Calculated properties

Task: estimate the MS2 result for an atomically thin sheet of WSSe (remark: doubtful).
Answer: WF 4.92 eV

Task: estimate the GGA-PBEsol result for an atomically thin sheet of MoReSe₄ (under an in-plane biaxial strain of +0.75%).
Answer: WF 4.36 eV

Task: estimate the LDA result for an atomically thin sheet of TaVMo₂Se₈ (remark: doubtful).
Answer: WF 5.71 eV

Q: What does GGA-PBE give for an atomically thin sheet of ReSSe (remark: doubtful)?
A: The WF is 4.15 eV.

Task: estimate the GGA-PBEsol result for a sheet of TiSTe (+2% biaxial strain in its plane).
Answer: WF 5.02 eV

Task: estimate the GGA-PBE result for an atomically thin sheet of InSbTe₃ (under an in-plane biaxial strain of +1.5%).
Answer: WF 5.09 eV

Task: estimate the LDA result for an atomically thin sheet of NiO (nickel(II) oxide) (under an in-plane biaxial strain of -1.5%) (remark: doubtful).
Answer: WF 5.10 eV

Q: What does r²SCAN give for an atomically thin sheet of NiSe (nickel selenide)?
A: The WF is 4.65 eV.

Q: What does PBEsol+SOC give for an atomically thin sheet of SnSTe (remark: doubtful)?
A: The WF is 5.45 eV.

Q: What does GGA-PBEsol give for an atomically thin sheet of Si₃GeSSe₇ (remark: doubtful)?
A: The WF is 5.45 eV.

Task: estimate the GGA-PBEsol result for an atomically thin sheet of TaWTe₄ (under an in-plane biaxial strain of -2%).
Answer: WF 4.83 eV

Q: What does r²SCAN give for a sheet of ZrTiSe2Te2?
A: The WF is 4.91 eV.

Q: What does GGA-PBE give for an atomically thin sheet of NbWS₄ (under an in-plane biaxial strain of +1.6%)?
A: The WF is 5.93 eV.

Task: estimate the GGA-PBEsol result for an atomically thin sheet of NbSTe (in the PtSTe lattice) (remark: doubtful).
Answer: WF 5.20 eV

Task: estimate the GGA-PBEsol result for an atomically thin sheet of SrZrTe₆ (remark: doubtful).
Answer: WF 4.39 eV

Task: estimate the GGA-PBEsol result for an atomically thin sheet of MoReS₄.
Answer: WF 4.52 eV